DFT results

BaSrNi$_2$Zn$_2$Si$_4$ (space group C222) / r2SCAN meta-GGA / computed energy band gap: 0.00 eV
Cu$_3$In (space group I4/mmm) / r2SCAN+D3(BJ) / computed energy band gap: 0.00 eV
RbAgC2 (space group P42/mmc) / evGW0@r2SCAN / computed energy band gap: 4.74 eV
kotulskite (palladium monotelluride) / r2SCAN meta-GGA / computed energy band gap: 0.00 eV; vs experiment: band gap 0 eV (NiAs type, a metal, no gap)
BeHgGe$_2$As$_4$ (space group I$\bar{4}$) / DFT (PBEsol) (remark: doubtful: the gap is so narrow that the bands may be crossed or inverted) / computed energy band gap: 0.08 eV
PtAu$_5$ (space group P4/mmm) / rSCAN / computed energy band gap: 0.00 eV
MgCdAt$_4$ (space group P222$_1$), 2 + 2 superlattice / HSE06 hybrid DFT / computed energy band gap: 2.92 eV
CdHgSe$_2$ (space group P4/mmm), 1 + 1 superlattice / DFT (PBEsol) / computed energy band gap: 0.00 eV
Li$_2$LaBiSe$_4$ (space group P2/m) / CAM-B3LYP / computed energy band gap: 4.39 eV
Pd3Pt3Cu4 (space group P2/c), 2 + 2 superlattice / DFT (PBEsol) / computed energy band gap: 0.00 eV
Fe3CuBi2Sb2Te4 (space group Pm), 1 + 1 superlattice / HSE06 hybrid DFT (remark: not the ground state) / computed energy band gap: 0.00 eV
LiIrNiGa (space group F-43m) / DFT-LDA / computed energy band gap: 0.00 eV